- cristobalite-type boron arsenate, Si$_{\mathrm{B}}$ defect, optimal growth conditions for forming the defect: r2SCAN with HSE06 band edges (remark: further charges may be stable) defect formation energy with E$_F$ halfway between the VBM and CBM 0.91 eV
- SmPdGa (101) surface (Pnma, no. 62), Sm termination above Pd, Sm and Ga: r2SCAN surface relaxation Δz of the outer Sm atoms (relative to the slab center, outward positive) -0.14 Å
- Fe$_{14}$CoAl (111) surface (Cmmm, no. 65), Fe$_7$Al termination above Fe$_7$Co: r2SCAN WF 4.8 eV
- Y$_2$ScN$_3$ (P$\bar{3}$m1, no. 164), Mg$_{\mathrm{Sc}}$ defect, optimal growth conditions for forming the defect: r2SCAN with HSE06 band edges formation energy (charge 0, Fermi level at VBM) 1.55 eV, formation energy (charge -1, Fermi level at VBM) 1.55 eV